Calculated properties

crystal, system, theory, remark, result
α-cristobalite SiO2(101) with 4.9 single silanols per nm², "reaction O-WF5* + GeH4 → O-WHF4* + GeH3F (ligand swap with a co-reactant; following O-H* + WF6 → O-WF5* + HF; the grafted W is bonded to one O of the surface), 1.63 nm² cell", RPBE//r2SCAN+rVV10, not checked against measurements, "ΔE‡ (from the adsorbed state) 1.61 eV; relative energy of the transition state (zero = separated reactants) 1.80 eV; reverse activation energy from the adsorbed products 0.33 eV; overall barrier height, largest energy difference between any state and a later, higher one, counting desorption 1.80 eV"
Cl-passivated Si0.5Ge0.5(001)-(2×1) strained to the Si lattice constant (−2.0%), "reaction H2(g) + Cl* → H* + HCl(g) (exchange with a surface group; the two bonds swap partners) at a surface Si atom, 2.36 nm² cell", ωB97M-V//r2SCAN+rVV10 with a CCSD(T) cluster correction, not checked against measurements; one random arrangement of the alloy, ΔE‡ (from the adsorbed state) 2.15 eV; relative energy of the transition state (zero = separated reactants) 2.11 eV; reverse activation energy from the adsorbed products 1.59 eV
"silicon (100) surface, 2×1 dimer reconstruction, with one hydrogen atom on each dimer atom", "reaction Ru(chd)(CO)3 → Ru(chd)(CO)2* + CO (Ru(chd)(CO)3 = tricarbonyl(1,3-cyclohexadiene)ruthenium), 1.18 nm² cell", HSE06-D3(BJ)//r2SCAN+rVV10, r2SCAN+rVV10 missed its lab check on barriers, barrier height measured from the adsorbed state 1.52 eV; ΔE_TS (vs. separated reactants) 0.92 eV
β-Si3N4(0001) with 6.0 × 10¹⁴ OH/cm² and 6.0 × 10¹⁴ NH/cm², "etch step (*N)SiF3 + HF(g) + H2O(g) → *NH + H2O(g) + SiF4(g) (HF breaking the last Si-N back bond, with H2O as the proton's relay; once the site has reacted with 2 HF), 1.50 nm² cell", rev-vdW-DF2//r2SCAN+rVV10, "r2SCAN+rVV10 missed its lab check on barriers; the surface is metastable, as it has a lower form", barrier height ΔE‡ above the adsorbed pre-reaction complex 1.16 eV; transition state energy E_TS referenced to the free reactants -0.04 eV; reverse activation energy relative to the adsorbed products 1.61 eV
amorphous HfO2 film surface with an areal OH density of 6.7/nm², "reaction BCl3 → BCl2* + Cl*, 1.19 nm² cell", HSE06-D3(BJ)//r2SCAN+rVV10, r2SCAN+rVV10 missed its lab check on barriers; includes a surface proton's move; one patch of a glass that a learned potential made; other bonds change too, barrier height measured from the adsorbed state 0.17 eV
"germanium (100) surface, 2×1 dimer reconstruction, with one hydrogen atom on each dimer atom", "reaction Ge-H* + BuSH → Ge-SBu* + H2 (BuSH = butanethiol), 1.28 nm² cell", HSE06-D3(BJ)//r2SCAN+rVV10, r2SCAN+rVV10 missed its lab check on barriers, barrier height measured from the adsorbed state 1.80 eV; ΔE_TS (vs. separated reactants) 1.28 eV
bare (100) face of TiN, "reaction Hf(OiPr)4 → Hf(OiPr)3* + OiPr* (Hf(OiPr)4 = tetraisopropoxohafnium), 1.78 nm² cell", r2SCAN+rVV10, this method missed its lab check on barriers, barrier height measured from the adsorbed state 1.99 eV; ΔE_TS (vs. separated reactants) -2.10 eV